Calculated properties

| crystal | symmetry | system | theory | remark | result | measured |
|---|---|---|---|---|---|---|
| cubic perovskite barium zirconium sulfide | - | - | LDA | doubtful | one-third of the trace of the high-frequency dielectric tensor 12.18; polarization-averaged long-wavelength refractive index 3.490 | - |
| Mg2ZnCdPt2O8 | Imm2 | -0.5% uniaxial strain along [010] | PBEsol | doubtful | one-third of the trace of the high-frequency dielectric tensor 5.363; polarization-averaged long-wavelength refractive index 2.316 | - |
| Rb2K3LiO2Te | Pmm2 | - | r2SCAN | doubtful | one-third of the trace of the high-frequency dielectric tensor 3.146; polarization-averaged long-wavelength refractive index 1.774 | - |
| α-PbO2-type tin dioxide | - | +1.8% shear strain between [010] and [100] | PBEsol | doubtful | one-third of the trace of the high-frequency dielectric tensor 4.836; polarization-averaged long-wavelength refractive index 2.199 | unstrained SnO2 (P42/mnm): electronic permittivity 4.1 (approximate value), refractive index 2 (at 589 nm) |
| Cd2BeS2Te | I-4m2 | - | PBEsol | doubtful | one-third of the trace of the high-frequency dielectric tensor 7.570; polarization-averaged long-wavelength refractive index 2.751 | - |
| tricalcium tungstate | C2/m | +1.5% uniaxial strain along [100] | AK13 | - | one-third of the trace of the high-frequency dielectric tensor 3.798; polarization-averaged long-wavelength refractive index 1.949 | - |
| Mg2SbAsO6 | Cmcm | - | PBEsol | - | one-third of the trace of the high-frequency dielectric tensor 3.591; polarization-averaged long-wavelength refractive index 1.895 | - |
| La2GeCN4F2 | C2/m | - | r2SCAN | - | one-third of the trace of the high-frequency dielectric tensor 4.423; polarization-averaged long-wavelength refractive index 2.103 | - |
| Ba2Zn2O2SeTe | P3m1 | - | PBEsol | doubtful | one-third of the trace of the high-frequency dielectric tensor 5.974; polarization-averaged long-wavelength refractive index 2.444 | - |
| ordered CaSe0.25Te0.75 | Cmmm | -3% uniaxial strain along [010] | PBEsol | doubtful | one-third of the trace of the high-frequency dielectric tensor 6.767; polarization-averaged long-wavelength refractive index 2.601 | - |
| NbSbP2O10 | P4mm | +1.6% biaxial strain in the (001) plane, other dimensions held | PBEsol | doubtful | one-third of the trace of the high-frequency dielectric tensor 4.180; polarization-averaged long-wavelength refractive index 2.045 | - |
| BaRhO6I | P312 | +6.75% shear strain between [11-20] and [0001] | AM05 | - | one-third of the trace of the high-frequency dielectric tensor 4.955; polarization-averaged long-wavelength refractive index 2.226 | - |
| KZrNO5 | C2/c | - | r2SCAN+D3(BJ)-ATM | - | one-third of the trace of the high-frequency dielectric tensor 3.733; polarization-averaged long-wavelength refractive index 1.932 | - |
| SrPbSe2 | P4/mmm | - | PBEsol | doubtful | one-third of the trace of the high-frequency dielectric tensor 12.46; polarization-averaged long-wavelength refractive index 3.530 | - |
| yttrium niobate | C2/m | - | GAM | - | one-third of the trace of the high-frequency dielectric tensor 4.271; polarization-averaged long-wavelength refractive index 2.067 | - |
| Mg2CdHgSSe3 | Amm2 | - | PBEsol | doubtful | one-third of the trace of the high-frequency dielectric tensor 6.624; polarization-averaged long-wavelength refractive index 2.574 | - |
| Mg3ZnSi4As8 | P1 | - | r2SCAN | - | one-third of the trace of the high-frequency dielectric tensor 9.153; polarization-averaged long-wavelength refractive index 3.025 | - |
| KNa2SbS2Se2 | Fmm2 | - | r2SCAN | - | one-third of the trace of the high-frequency dielectric tensor 4.302; polarization-averaged long-wavelength refractive index 2.074 | - |
| HfSn3O8 | P2 | - | HLE16 | - | one-third of the trace of the high-frequency dielectric tensor 4.033; polarization-averaged long-wavelength refractive index 2.008 | - |
| Li3BrI2 | I4/mmm | - | r2SCAN+D3(BJ) | - | one-third of the trace of the high-frequency dielectric tensor 3.580; polarization-averaged long-wavelength refractive index 1.892; birefringence n_∥ − n_⊥ relative to the optic axis -0.017 | - |
| BeCd2O3 | Imm2 | on the lattice of BeMg2O3 | LDA | doubtful | one-third of the trace of the high-frequency dielectric tensor 5.468; polarization-averaged long-wavelength refractive index 2.338 | - |
| Mg2CdZn2Se5 | R3m | - | PBEsol | doubtful | one-third of the trace of the high-frequency dielectric tensor 6.317; Tr(κ_L)/3 at room temperature 5.127 W/(m K); κ_L perpendicular to c at room temperature 6.155 W/(m K); κ_L along the c axis at room temperature 3.070 W/(m K); average κ_L at room temperature (isotopically pure) 5.306 W/(m K); polarization-averaged long-wavelength refractive index 2.513 | - |
| In3GaTeSeS2 | Pm | - | r2SCAN+D3(BJ) | - | one-third of the trace of the high-frequency dielectric tensor 9.586; polarization-averaged long-wavelength refractive index 3.096 | - |
| K2CdPbO4 | P2/m | - | PBEsol | doubtful | one-third of the trace of the high-frequency dielectric tensor 4.537; polarization-averaged long-wavelength refractive index 2.130 | - |
| HfZr2N4 | Cm | - | PBEsol | doubtful | one-third of the trace of the high-frequency dielectric tensor 10.66; polarization-averaged long-wavelength refractive index 3.266 | - |
| CsLuS2O8 | P-3m1 | - | EV93 | - | one-third of the trace of the high-frequency dielectric tensor 2.363; polarization-averaged long-wavelength refractive index 1.537; birefringence n_∥ − n_⊥ relative to the optic axis -0.021 | - |
| CsBaSbBr6 | P312 | - | r2SCAN | - | one-third of the trace of the high-frequency dielectric tensor 2.966; polarization-averaged long-wavelength refractive index 1.722; birefringence n_∥ − n_⊥ relative to the optic axis -0.102 | - |
| Mg2ZnO3 | P-3m1 | - | PBEsol | - | one-third of the trace of the high-frequency dielectric tensor 3.797; polarization-averaged long-wavelength refractive index 1.948; birefringence n_∥ − n_⊥ relative to the optic axis -0.021 | - |
| Sr2InO3H | I4mm | - | LDA | - | one-third of the trace of the high-frequency dielectric tensor 4.202; polarization-averaged long-wavelength refractive index 2.050; birefringence n_∥ − n_⊥ relative to the optic axis 0.019 | - |
| Al3AsSb2 | Pmm2 | - | PBEsol | doubtful | one-third of the trace of the high-frequency dielectric tensor 11.43; Tr(κ_L)/3 at room temperature 24.86 W/(m K); average κ_L at room temperature (isotopically pure) 25.20 W/(m K); polarization-averaged long-wavelength refractive index 3.381 | - |
| CaNbNO2 | I4cm | - | PBEsol | - | one-third of the trace of the high-frequency dielectric tensor 6.864; polarization-averaged long-wavelength refractive index 2.620 | - |
| Cd2SnSe3S | Cm | - | r2SCAN | - | one-third of the trace of the high-frequency dielectric tensor 6.026; polarization-averaged long-wavelength refractive index 2.455 | - |